First-principles data

compound  symmetry  case  theory  result
Li2PbSn  No. 123  ε_[110] = +3%, uniaxial  MACE-MPA-0 (machine-learned potential)  strain energy 1.279 meV per atom; tension-positive uniaxial stress 0.582 GPa
Ti2Pt2SiGe  No. 115  ε_[100] = -2.4%, uniaxial  DFT (r2SCAN)  calculated smallest valence-to-conduction band gap at the same k-point 0.935 eV
CrPtS4  No. 10  -  rVV10  lowest q = 0 optical phonon frequency ν_opt (minus sign if imaginary) 105.8 1/cm
ordered In0.5Sc0.5N  No. 156  at 12 GPa  GW (G0W0@PBE)  calculated band-gap energy 1.16 eV